Computed values

Task: estimate the DFT-PBEsol result for Co diffusion along the coincidence interface of Cu(111) with C-terminated 3C-SiC(-1-1-1) (matched at 13:9 surface cells, rotated by 13.9°, SiC strained by -1.4% and -1.4%) (remark: the same calculation in r2SCAN missed its lab check; an idealized interface).
Answer: E_m(Co_Cu–V_Cu) along [-101] 0.92 eV and E_m(Co_Cu–V_Cu) along [1-21] 0.92 eV

Q: What does RPBE give for Co diffusion along the Σ17 (410)[001] symmetric tilt grain boundary in fcc Cu (remark: the same calculation in r2SCAN missed its lab check)?
A: The E_m(Co_Cu–V_Cu) along [001] is 0.66 eV, the E_m(Co_Cu–V_Cu) along [1-40] is 0.75 eV and the Co interstitial(cy) migration barrier along [001] is 0.23 eV.